Calculated properties

PtTaS₄ (P2/m, #10) by DFT-PBE → DOS at the Fermi level 0.662 states/eV per atom
PtIrMn₆ (P6̄m2, #187), (0001) biaxial strain, ε∥ = +1.5%, ε⊥ = 0 by vdW-DF-C09 → DOS at the Fermi level 0.774 states/eV per atom
CuCoPtNi (Pmmm), +1.5% biaxial strain in the (100) plane, other dimensions held by DFT-PBEsol → DOS at the Fermi level 1.367 states/eV per atom, average Fermi velocity 2.485 10⁵ m/s, spin polarization near the Fermi level -67.13 %, largest atomic spin magnetic moment 1.822 μ_B
Si₂GeC (P6₃mc, #186), under biaxial strain of +1.5% in the (0001) plane by GFN1-xTB (tight binding) → DOS at the Fermi level 0.047 states/eV per atom, E_strained − E_unstrained 4.995 meV/atom, average in-plane stress (σxx + σyy)/2 (tensile > 0) 3.138 GPa
karelianite (V₂O₃), at 15 GPa by revPBE → DOS at the Fermi level 0.163 states/eV per atom, spin polarization near the Fermi level 2.89 %, largest atomic spin magnetic moment 0.878 μ_B; vs experimental value: V2O3 (R-3c) at ambient pressure: ordered moment 1.2 μB (for V)
Ni₃FeB₄ (Pm, #6) by DFT-PBE → DOS at the Fermi level 0.410 states/eV per atom, spin polarization near the Fermi level -10.08 %, largest atomic spin magnetic moment 0.779 μ_B
NbFeSe₄ (Cm, #8) by DFT (LDA) → DOS at the Fermi level 0.367 states/eV per atom
InAl₃ (I4/mmm, #139) by DFT (r2SCAN) → DOS at the Fermi level 0.424 states/eV per atom, average Fermi velocity 14.85 10⁵ m/s
SnReS3Se (P3m1) by DFT (LDA) → DOS at the Fermi level 0.605 states/eV per atom, spin polarization near the Fermi level 27.99 %, largest atomic spin magnetic moment 0.463 μ_B
CoTe (P6₃/mmc, #194), under biaxial strain of +0.75% in the (0001) plane by r2SCAN+SOC → DOS at the Fermi level 0.693 states/eV per atom, E_strained − E_unstrained 1.376 meV/atom, average in-plane stress (σxx + σyy)/2 (tensile > 0) 1.649 GPa
NbTaSe₈ (P422, #89) by DFT-PBE → DOS at the Fermi level 0.251 states/eV per atom, G_VRH 33.27 GPa, polycrystalline Young's modulus (Hill) 80.92 GPa, stiffness matrix element C11 103.8 GPa, stiffness matrix element C12 24.45 GPa, stiffness matrix element C13 11.14 GPa
HfSiN₂ (P6̄m2, #187) by DFT-PBEsol → DOS at the Fermi level 0.111 states/eV per atom